crystal & symmetry & system & functional & surface energy σ [J m-2] \\
\hline
Na$_{2}$SrO$_{2}$ & P$\bar{3}$m1, #164 & (11$\bar{2}$0) surface plane, 11.2 Å slab & r²SCAN & 0.9 \\
BiIn$_{3}$Se$_{6}$ & P2$_{1}$/m, #11 & (010) surface plane, 4.1 Å slab & MACE-MPA-0+D3(BJ) (machine-learned potential) & 0.4 \\